First-principles data

At the r²SCAN-L level, cubic Co4CuTi (F-43m, No. 216) (remark: doubtful) shows a net moment of 0.8 μB per atom. According to PBE0, brownmillerite-type In2O5Sr2 ((100)-plane biaxial strain: -0.8%) has a calculated band gap of 3.0 eV.